compound & symmetry & theory & spin polarization P of the electric current (P < 0 for minority spin) [%] & Fermi velocity (RMS average) [10⁵ m/s] & lowest intraband plasma frequency over all polarization directions [eV] & bulk resistivity times mean free path, ρ0λ [10⁻¹⁶ Ω m²] & resistivity–mean free path product along the most favorable axis [10⁻¹⁶ Ω m²] & resistivity × electron MFP, worst axis [10⁻¹⁶ Ω m²] \\
\hline
La6Ge2I3Br4 & C2/m & r2SCAN+rVV10 & 0.0 & 3.40 & 0.62 & 60.8 & 23.6 & 347.4 \\